First-principles data

Compound; Space group; Case; Functional; Energy relative to the unstrained cell [meV/atom]; Mean in-plane stress, positive in tension [GPa]
MgHg3SeTe3; R3m; +0.8% biaxial strain in the (0001) plane; GGA-PBEsol; 0.949; 0.569